Calculated properties

We ran harmonic transition-state theory on r2SCAN+rVV10//rev-vdW-DF2 on NH$_{3}$* + Cl* → NH$_{2}$* + HCl* on Mo(110) (5.3 Cl/nm² precoverage) (slab area 1.12 × 10⁻¹⁴ cm² per cell) (remark: the same calculation in rev-vdW-DF2 missed its lab check on clean surfaces' barriers; an adsorbed state may be short-lived) and found that its log10 of the reverse rate coefficient in s⁻¹ per surface site at 300 °C, for unit coverages of the reacting species is 10.6.
When an O atom (bonded to 2 In and 1 Zn at 1.93 to 2.18 Å) in amorphous InGaZnO4 of low density (4.75 g/cm³) (defect-free, quenched sample 3) is calculated with r2SCAN (remark: such values missed their lab check; a learned potential made the glass; the sign means little, as η is near 1), the ¹⁷O quadrupolar coupling constant C_Q is -4.19 MHz and the quadrupolar asymmetry parameter η$_{Q}$ is 0.99.
We ran ωB97M-V//ωB97X-D3(BJ) on the gas-phase dissociative electron attachment e⁻ + SiF2(NCO) → SiF(NCO)⁻ + F (remark: not checked against measurements) and found that its 0 K thermochemical threshold energy is 3.78 eV.
We ran r2SCAN+rVV10 on an unsupported c-HfO$_{2}$(111) film (P$\bar{4}$3m, 4 cation layers) (both faces clean, not allowed to lower its symmetry) (remark: not checked against measurements; keeps its phase only while its symmetry is held) and found that its average metal–oxygen bond distance for O bonded to 3 cations on the side with the higher vacuum level is 2.21 Å, its average Bader charge of O bonded to 3 cations at the surface with the higher vacuum level is -1.35 e, its average metal–oxygen bond distance for O bonded to 4 cations on the side with the higher vacuum level is 2.18 Å and its average Bader charge of O bonded to 4 cations at the surface with the higher vacuum level is -1.34 e.